Calculated properties

Q: What does DFT (PBEsol) give for FrTl2NbS4 [I-42m] (+1.6% uniaxial strain along [110], other dimensions held) (remark: without LO-TO splitting)?
A: The ω_max(Γ) is 418 cm^-1.

Q: What does DFT (PBEsol) give for CsCl-type KH [Pm-3m] (remark: without LO-TO splitting)?
A: The ω_max(Γ) is 422 cm^-1.